Crystal	Space group	Theory	Result
HfNbSn	P4/nmm, tetragonal	r2SCAN	Sn 5p orbital occupancy per atom 3.0; normalized first moment of the occupied Sn 5p projected density of states about E_F -3.12 eV
Na3ScPu2Te6	C2/m	r2SCAN+rVV10 shifted to the HSE06 gap	static refractive index n(0) 2.58; optical dielectric constant 6.65; refractive index at 589 nm 2.91; optical anisotropy Δn in the long-wavelength limit 0.248; Δn(589 nm) 0.469; energy at which direct absorption first reaches 1 per micrometre 2.13 eV